{"compound": "isolated Ne⁰–Te⁰ atom pair", "system": "unrestricted formalism, lowest electronic state obtained", "method": "scalar-relativistic PBE0", "remark": "unlike r2SCAN's", "net number of unpaired spins (0.3 Å apart)": 0.00}